Task: estimate the r²SCAN+rVV10 result for amorphous Ta56La44 oxide (remark: a learned potential made the glass).
Answer: mass density (ρ) 7.263 g/cc, E-modulus 81.4 GPa, ⟨CN_cation⟩ 6.52, average bond length 2.244 Å and energy of formation ΔE_f -3.40 eV atom⁻¹

Q: What does r²SCAN+rVV10 give for amorphous Zn62Ga22Hf16 oxide (remark: a learned potential made the glass)?
A: The mass density (ρ) is 6.267 g/cc, the E-modulus is 103 GPa, the ⟨CN_cation⟩ is 4.56, the average bond length is 1.988 Å and the energy of formation ΔE_f is -2.10 eV atom⁻¹.

Q: What does r²SCAN+rVV10 give for amorphous hafnium aluminum scandium zirconium oxynitride (Al/(Hf+Al+Sc+Zr) = 0.23, Sc/(Hf+Al+Sc+Zr) = 0.18, Zr/(Hf+Al+Sc+Zr) = 0.08, N/(N+O) = 0.43) (remark: a learned potential made the glass)?
A: The mass density (ρ) is 7.399 g/cc, the E-modulus is 165 GPa, the ⟨CN_cation⟩ is 5.49, the average bond length is 2.085 Å and the energy of formation ΔE_f is -2.73 eV atom⁻¹.

Task: estimate the r²SCAN+rVV10 result for amorphous Zr43Al31Bi26 oxide (remark: a learned potential made the glass).
Answer: mass density (ρ) 5.939 g/cc, E-modulus 101 GPa, ⟨CN_cation⟩ 5.62, average bond length 2.105 Å and energy of formation ΔE_f -2.95 eV atom⁻¹

Q: What does r²SCAN+rVV10 give for amorphous Nb61La17Ti12Si10 oxide (remark: a learned potential made the glass)?
A: The mass density (ρ) is 4.600 g/cc, the E-modulus is 79.2 GPa, the ⟨CN_cation⟩ is 5.83, the average bond length is 2.070 Å and the energy of formation ΔE_f is -3.07 eV atom⁻¹.

Task: estimate the r²SCAN+rVV10 result for amorphous Al₀.₄₃Hf₀.₄₁Sc₀.₁₁Ta₀.₀₅O₁.₇₅₅ (remark: a learned potential made the glass).
Answer: mass density (ρ) 6.561 g/cc, E-modulus 150 GPa, ⟨CN_cation⟩ 5.60, average bond length 1.995 Å and energy of formation ΔE_f -3.48 eV atom⁻¹

Task: estimate the r²SCAN+rVV10 result for amorphous Ge₀.₃₈Sb₀.₁₅Te₀.₂₁Se₀.₂₆ (remark: a learned potential made the glass).
Answer: mass density (ρ) 5.288 g/cc, E-modulus 28.4 GPa, mean coordination number (MCN) 2.96, average bond length 2.624 Å and energy of formation ΔE_f -0.0289 eV atom⁻¹

Q: What does r²SCAN+rVV10 give for amorphous La₀.₅Ta₀.₅O₂ (remark: a learned potential made the glass)?
A: The mass density (ρ) is 7.261 g/cc, the E-modulus is 88.1 GPa, the ⟨CN_cation⟩ is 6.58, the average bond length is 2.272 Å and the energy of formation ΔE_f is -3.45 eV atom⁻¹.

Q: What does r²SCAN+rVV10 give for amorphous In₀.₁₅Ge₀.₂₃Te₀.₆₂ (remark: a learned potential made the glass)?
A: The mass density (ρ) is 5.581 g/cc, the E-modulus is 24.9 GPa, the mean coordination number (MCN) is 2.96, the average bond length is 2.764 Å and the energy of formation ΔE_f is -0.0878 eV atom⁻¹.

Task: estimate the r²SCAN+rVV10 result for amorphous Ge22As20Se58 (remark: a learned potential made the glass).
Answer: mass density (ρ) 4.241 g/cc, E-modulus 15.0 GPa, mean coordination number (MCN) 2.62, average bond length 2.408 Å and energy of formation ΔE_f -0.126 eV atom⁻¹

Q: What does r²SCAN+rVV10 give for amorphous Hf57Ti43 oxide (remark: a learned potential made the glass)?
A: The mass density (ρ) is 7.205 g/cc, the E-modulus is 130 GPa, the ⟨CN_cation⟩ is 6.08, the average bond length is 2.042 Å and the energy of formation ΔE_f is -3.54 eV atom⁻¹.

Task: estimate the r²SCAN+rVV10 result for amorphous Si68Ca32 oxynitride with 23% N (remark: a learned potential made the glass).
Answer: mass density (ρ) 2.741 g/cc, E-modulus 84.1 GPa, ⟨CN_cation⟩ 4.65, average bond length 1.979 Å and energy of formation ΔE_f -2.66 eV atom⁻¹

Task: estimate the r²SCAN+rVV10 result for amorphous In₀.₄₂Si₀.₂₈Al₀.₁₅Sn₀.₁₅O₁.₇₁₅ (remark: a learned potential made the glass).
Answer: mass density (ρ) 5.058 g/cc, E-modulus 105 GPa, ⟨CN_cation⟩ 5.03, average bond length 1.976 Å and energy of formation ΔE_f -2.32 eV atom⁻¹

Task: estimate the r²SCAN+rVV10 result for amorphous Ge₀.₂₁Sb₀.₂₆Te₀.₅₃ (remark: a learned potential made the glass).
Answer: mass density (ρ) 5.745 g/cc, E-modulus 23.3 GPa, mean coordination number (MCN) 2.79, average bond length 2.812 Å and energy of formation ΔE_f 0.0382 eV atom⁻¹

Q: What does r²SCAN+rVV10 give for a-Si0.61Al0.15Ti0.15B0.09Ox (remark: a learned potential made the glass)?
A: The mass density (ρ) is 2.441 g/cc, the E-modulus is 68.7 GPa, the ⟨CN_cation⟩ is 4.02, the average bond length is 1.661 Å and the energy of formation ΔE_f is -2.99 eV atom⁻¹.

Q: What does r²SCAN give for amorphous Fe₀.₅₅Al₀.₁₄B₀.₃₁ (remark: a learned potential made the glass)?
A: The mass density (ρ) is 6.232 g/cc, the mean coordination number (MCN) is 11.8, the average bond length is 2.418 Å and the energy of formation ΔE_f is -0.0446 eV atom⁻¹.

Q: What does r²SCAN+rVV10 give for amorphous zirconium silicon oxynitride (Si/(Zr+Si) = 0.49, N/(N+O) = 0.33) (remark: a learned potential made the glass)?
A: The mass density (ρ) is 4.249 g/cc, the E-modulus is 135 GPa, the ⟨CN_cation⟩ is 5.14, the average bond length is 1.973 Å and the energy of formation ΔE_f is -2.62 eV atom⁻¹.

Task: estimate the r²SCAN+rVV10 result for amorphous Ti₀.₈₅Ta₀.₁₅O₂.₀₈ (remark: a learned potential made the glass).
Answer: mass density (ρ) 4.753 g/cc, E-modulus 115 GPa, ⟨CN_cation⟩ 5.69, average bond length 1.945 Å and energy of formation ΔE_f -3.25 eV atom⁻¹

Task: estimate the r²SCAN+rVV10 result for amorphous Al75Mg19La6 oxide (remark: a learned potential made the glass).
Answer: mass density (ρ) 3.386 g/cc, E-modulus 143 GPa, ⟨CN_cation⟩ 4.73, average bond length 1.912 Å and energy of formation ΔE_f -3.22 eV atom⁻¹

Task: estimate the r²SCAN+rVV10 result for amorphous Ga₀.₀₈Ge₀.₂₈Se₀.₆₄ (remark: a learned potential made the glass).
Answer: mass density (ρ) 4.311 g/cc, E-modulus 20.6 GPa, mean coordination number (MCN) 2.79, average bond length 2.394 Å and energy of formation ΔE_f -0.275 eV atom⁻¹

Q: What does r²SCAN+rVV10 give for amorphous Ta₀.₆Ba₀.₂La₀.₁Si₀.₁O₂.₀₅ (remark: a learned potential made the glass)?
A: The mass density (ρ) is 6.821 g/cc, the E-modulus is 74.9 GPa, the ⟨CN_cation⟩ is 6.30, the average bond length is 2.250 Å and the energy of formation ΔE_f is -3.20 eV atom⁻¹.

Q: What does r²SCAN+rVV10 give for amorphous Ge₀.₃₈Se₀.₆₂ (remark: a learned potential made the glass)?
A: The mass density (ρ) is 4.409 g/cc, the E-modulus is 21.8 GPa, the mean coordination number (MCN) is 2.71, the average bond length is 2.398 Å and the energy of formation ΔE_f is -0.187 eV atom⁻¹.

Q: What does r²SCAN+rVV10 give for amorphous silicon aluminum oxynitride (Al/(Si+Al) = 0.12, N/(N+O) = 0.53) (remark: a learned potential made the glass)?
A: The mass density (ρ) is 2.822 g/cc, the E-modulus is 173 GPa, the ⟨CN_cation⟩ is 4.02, the average bond length is 1.712 Å and the energy of formation ΔE_f is -1.88 eV atom⁻¹.

Task: estimate the r²SCAN+rVV10 result for amorphous Zn₀.₆₃Ge₀.₂Sn₀.₁₇O₁.₃₇ (remark: a learned potential made the glass).
Answer: mass density (ρ) 5.548 g/cc, E-modulus 89.3 GPa, ⟨CN_cation⟩ 4.56, average bond length 1.967 Å and energy of formation ΔE_f -1.66 eV atom⁻¹